{"formula": "PbIr2O6", "sg": "P-31m, #162", "xc": "r2SCAN meta-GGA", "⟨ε_2^inter⟩ (800–2500 nm)": 19}
{"formula": "Ca3AuGe3", "sg": "C2/m, #12", "xc": "r2SCAN meta-GGA", "⟨ε_2^inter⟩ (800–2500 nm)": 11}
{"formula": "InHf3N2", "sg": "P63/mmc", "xc": "r2SCAN meta-GGA", "⟨ε_2^inter⟩ (800–2500 nm)": 33}
{"formula": "VCr2", "sg": "I4/mmm", "xc": "r2SCAN meta-GGA", "⟨ε_2^inter⟩ (800–2500 nm)": 17}
{"formula": "SrMg4Sn2", "sg": "P42/mnm, #136", "xc": "r2SCAN meta-GGA", "⟨ε_2^inter⟩ (800–2500 nm)": 28}
{"formula": "LaInGa", "sg": "P3m1, #156", "xc": "r2SCAN meta-GGA", "⟨ε_2^inter⟩ (800–2500 nm)": 22}
{"formula": "Y3PtGa3Ge2", "sg": "P-62m, #189", "xc": "r2SCAN meta-GGA", "⟨ε_2^inter⟩ (800–2500 nm)": 19}
{"formula": "Sc2Pd3Ge2", "sg": "C2/m, #12", "xc": "r2SCAN meta-GGA", "⟨ε_2^inter⟩ (800–2500 nm)": 38}
{"formula": "La2PdGe3", "sg": "Imm2", "xc": "r2SCAN meta-GGA", "⟨ε_2^inter⟩ (800–2500 nm)": 24}
{"formula": "IrPd3Pt4", "sg": "I4/mmm, #139", "xc": "r2SCAN meta-GGA", "⟨ε_2^inter⟩ (800–2500 nm)": 80}
{"formula": "Y3GeOS", "sg": "P21/m, #11", "xc": "r2SCAN meta-GGA", "⟨ε_2^inter⟩ (800–2500 nm)": 12}
{"formula": "Sc4Ni3C5", "sg": "C2/m, #12", "xc": "r2SCAN meta-GGA", "⟨ε_2^inter⟩ (800–2500 nm)": 29}
{"formula": "ordered In3.75Ga0.25Bi", "sg": "P4/mmm, #123", "xc": "r²SCAN+rVV10", "⟨ε_2^inter⟩ (800–2500 nm)": 79}
{"formula": "MgRhPt", "sg": "Imma, #74", "xc": "r2SCAN meta-GGA", "⟨ε_2^inter⟩ (800–2500 nm)": 61}
{"formula": "Sc3Ir5B2", "sg": "P4/mbm", "xc": "r2SCAN meta-GGA", "⟨ε_2^inter⟩ (800–2500 nm)": 26}
{"formula": "HfIn", "sg": "P2/m", "xc": "r2SCAN meta-GGA", "⟨ε_2^inter⟩ (800–2500 nm)": 35}
{"formula": "Ta2Ru3Pt2", "sg": "C2/m, #12", "xc": "r2SCAN meta-GGA", "⟨ε_2^inter⟩ (800–2500 nm)": 60}
{"formula": "Ti2Nb3B6", "sg": "Cmmm", "xc": "r2SCAN meta-GGA", "⟨ε_2^inter⟩ (800–2500 nm)": 38}
{"formula": "ordered Ta0.5Nb2.5C2", "sg": "C2/m, #12", "xc": "r2SCAN meta-GGA", "⟨ε_2^inter⟩ (800–2500 nm)": 35}
{"formula": "TaCrSi4", "sg": "C2/m, #12", "xc": "r2SCAN meta-GGA", "⟨ε_2^inter⟩ (800–2500 nm)": 15}
{"formula": "BaAuAl", "sg": "P4/nmm, #129", "xc": "r2SCAN meta-GGA", "⟨ε_2^inter⟩ (800–2500 nm)": 22}
{"formula": "La4RhPtTe2", "sg": "P2/m, #10", "xc": "r²SCAN+rVV10", "⟨ε_2^inter⟩ (800–2500 nm)": 12}
{"formula": "Y2Rh12P7", "sg": "P-3", "xc": "r2SCAN meta-GGA", "⟨ε_2^inter⟩ (800–2500 nm)": 27}
{"formula": "La7Bi3N2", "sg": "I4/mmm, #139", "xc": "r²SCAN+rVV10", "⟨ε_2^inter⟩ (800–2500 nm)": 22}
{"formula": "CeRu2Ge2", "sg": "I4/mmm, #139", "xc": "r2SCAN meta-GGA", "⟨ε_2^inter⟩ (800–2500 nm)": 29}
{"formula": "MgMo4Ir5", "sg": "P4/mmm", "xc": "r2SCAN meta-GGA", "⟨ε_2^inter⟩ (800–2500 nm)": 42}
{"formula": "CaSc3Zn4", "sg": "P4/mmm", "xc": "r2SCAN meta-GGA", "⟨ε_2^inter⟩ (800–2500 nm)": 20}
{"formula": "YFeBN", "sg": "P4/nmm, #129", "xc": "r2SCAN meta-GGA", "⟨ε_2^inter⟩ (800–2500 nm)": 15}
{"formula": "Zr5Ru3", "sg": "P4/mmm, #123", "xc": "r2SCAN meta-GGA", "⟨ε_2^inter⟩ (800–2500 nm)": 39}
{"formula": "Fe4RhPd4", "sg": "I4/mmm, #139", "xc": "r2SCAN meta-GGA", "⟨ε_2^inter⟩ (800–2500 nm)": 35}
{"formula": "CuAg6Au5", "sg": "Immm, #71", "xc": "r2SCAN meta-GGA", "⟨ε_2^inter⟩ (800–2500 nm)": 11}
{"formula": "Ag2SbBr6", "sg": "Pnnm, #58", "xc": "r²SCAN+rVV10", "⟨ε_2^inter⟩ (800–2500 nm)": 4.5}